r2SCAN+rVV10 and r2SCAN gives MgCdTe2 (space group Amm2) an average energy of the polar longitudinal-optic modes of 21 meV.
HSE06 with spin–orbit coupling predicts that InGaSb2 (space group I-42d) has a σ/τ at zero doping and T = 300 K of 0.00045 ×10¹⁸ per Ω m s, a σ/τ at zero doping and T = 600 K of 0.052 ×10¹⁸ per Ω m s and a σ/τ at zero doping and T = 900 K of 0.30 ×10¹⁸ per Ω m s.
r2SCAN+rVV10 gives C2H4N8O2Zn (space group C2/c) a mean on-site interatomic force constant (IFC) for Zn of 130 N/m, a mean on-site interatomic force constant (IFC) for C of 860 N/m, a mean on-site interatomic force constant (IFC) for O of 562 N/m, a mean on-site interatomic force constant (IFC) for N of 615 N/m and a mean on-site interatomic force constant (IFC) for H of 253 N/m.
r2SCAN+U gives AgCr(PO4)2 (space group P-1) (at 300 K) a median speed of the phonons responsible for heat conduction along the hardest heat-flow direction of 1.6 km s⁻¹ and a median lifetime of heat-carrying phonons along the direction of lowest thermal conductivity of 7.1 ps.
r2SCAN gives TlLuS2 (space group R-3m) a V/N of 25 Å³/atom.
r2SCAN+rVV10 predicts that AsP3 (space group Pm) (at 300 K) has a lattice thermal conductivity κL of 10 W/mK, a monoisotopic lattice thermal conductivity of 10 W/mK, a κ_lat (grain size 100 nm) of 8.0 W/mK, a lattice thermal diffusivity of 4.9 mm²/s, a volumetric heat capacity at constant volume of 2.07 MJ/(m³ K) and an anharmonic linewidth/frequency (heat-capacity-weighted, %) of 1.2.
r2SCAN+U predicts that MnPdTeO6 (space group P-31c) (at 300 K) has a median velocity of phonons carrying heat along the best-conducting direction of 2.6 km s⁻¹ and a τ_median of heat carriers along the axis of largest κ of 15 ps.
r2SCAN predicts that V5Ge3 (space group P63/mcm) has an axial strain εa (%) at a volume strain of 1% of 0.30 and a percent expansion of the c axis for 1% volume expansion of 0.40.
HSE06 with spin–orbit coupling gives holes in Sb4Se3 (space group R-3m) a Seebeck coefficient at 900 K and a carrier concentration of 1e+18 cm⁻³ of 3 μV K⁻¹, a Seebeck coefficient at 900 K and a carrier concentration of 1e+19 cm⁻³ of 17 μV K⁻¹, a Seebeck coefficient at 900 K and a carrier concentration of 1e+20 cm⁻³ of 96 μV K⁻¹ and a Seebeck coefficient at 900 K and a carrier concentration of 1e+21 cm⁻³ of 40 μV K⁻¹.
r2SCAN gives Mg2PtSi (space group P63/mmc) a room-temperature resistivity of 13 uOhm cm.
r2SCAN predicts that BiSiTe3 (space group P-31m) has a temperature coefficient of the valence band edge at 300 K (fixed lattice) of 0.03 meV/K, a zero-point shift ΔE_VBM without lattice expansion of 16 meV and a fixed-lattice ΔE_VBM(300 K) of 22 meV.
HSE06 with spin–orbit coupling predicts that p-type conduction in BaSrNF (space group R3m) (remark: The holes are so heavy that they may hop rather than move in bands, which the calculation assumes) has a maximum PF/τ at 300 K of 19 ×10¹⁰ W/(m K² s), a maximum PF/τ at 600 K of 17 ×10¹⁰ W/(m K² s) and a maximum PF/τ at 900 K of 16 ×10¹⁰ W/(m K² s).
r2SCAN+U predicts that BaEr2NiO5 (space group Immm) (at 300 K) has a median phonon mean free path for heat conduction of 11 nm, a thermal-conductivity-weighted median phonon group velocity of 2.7 km s⁻¹ and a median τph (heat carriers) of 4.5 ps.
r2SCAN gives TiO2(B) (space group C2/m) (at 600 K) a cutoff frequency for 50% of the phonon heat transport of 82 cm^-1 and a cutoff frequency for 90% of the phonon heat transport of 361 cm^-1.
r2SCAN gives CaSiTeO6 (space group P312) (at 300 K) a median speed of the phonons responsible for heat conduction along the hardest heat-flow direction of 2.2 km s⁻¹ and a median lifetime of heat-carrying phonons along the direction of lowest thermal conductivity of 13 ps.
r2SCAN+rVV10 and r2SCAN gives Ag2MgSnSe4 (space group I-42m) a wavenumber ν̃ of the most intense IR line of 261 cm^-1, an infrared intensity IIR of the strongest IR-active phonon of 544 km/mol, a total IR intensity of 1328 km/mol and a highest polar LO phonon frequency of 296 cm^-1.
r2SCAN predicts that TaIrSi (space group F-43m) (at 300 K) has a cutoff frequency for 50% of the phonon heat transport of 73 cm^-1 and a cutoff frequency for 90% of the phonon heat transport of 142 cm^-1.
HSE06 with spin–orbit coupling gives electrons in Ti2Ni2AlSb (space group I-42d) a Seebeck coefficient at 300 K and a carrier concentration of 1e+18 cm⁻³ of -535 μV K⁻¹, a Seebeck coefficient at 300 K and a carrier concentration of 1e+19 cm⁻³ of -341 μV K⁻¹, a Seebeck coefficient at 300 K and a carrier concentration of 1e+20 cm⁻³ of -170 μV K⁻¹ and a Seebeck coefficient at 300 K and a carrier concentration of 1e+21 cm⁻³ of -46 μV K⁻¹.
r2SCAN+rVV10 predicts that Mn2HfSe6 (space group C2/m) (at 600 K) has a median velocity of phonons carrying heat along the best-conducting direction of 1.7 km s⁻¹ and a τ_median of heat carriers along the axis of largest κ of 8.1 ps.
r2SCAN gives FeCo6Al5 (space group Cmmm) a u_rms(Fe) along a at 298 K of 0.059 Å, an rms displacement u_rms of Fe along [010] at T = 298 K of 0.059 Å, a Fe c-axis RMS displacement at 298 K of 0.057 Å, a u_rms(Co) along a at 298 K of 0.060 Å, an rms displacement u_rms of Co along [010] at T = 298 K of 0.060 Å and a Co c-axis RMS displacement at 298 K of 0.058 Å.
r2SCAN with spin–orbit coupling gives p-type conduction in HgZnSe2 (space group Pmn21) (remark: The undoped crystal's own electrons and holes change the coefficient by 10 μV/K or more up to 10¹⁸ per cm³ at 600 K and up to 10¹⁹ at 900 K, and the second set's often at heavier doping and lower temperature too. Those values, of which some even have their sign reversed, hang on the gap, and on giving electrons and holes the same relaxation time. r2SCAN usually makes a gap too narrow. HSE06 gives these bands a gap of 0.81 eV) a maximum PF/τ at 300 K of 4.1 ×10¹⁰ W/(m K² s), a maximum PF/τ at 600 K of 11 ×10¹⁰ W/(m K² s) and a maximum PF/τ at 900 K of 22 ×10¹⁰ W/(m K² s).
r2SCAN gives bismuth tungstate (space group Pca21) (at 300 K) a median speed of the phonons responsible for heat conduction along the hardest heat-flow direction of 1.6 km s⁻¹ and a median lifetime of heat-carrying phonons along the direction of lowest thermal conductivity of 7.9 ps.
r2SCAN gives Y3RhO6 (space group R-3) (at 600 K) a median phonon mean free path for heat conduction of 38 nm, a thermal-conductivity-weighted median phonon group velocity of 3.1 km s⁻¹ and a median τph (heat carriers) of 11 ps.
r2SCAN+rVV10 predicts that C4H9CuNO3 (space group P21/c) has a constant-volume specific heat capacity at 298 K of 0.936 J/(g K).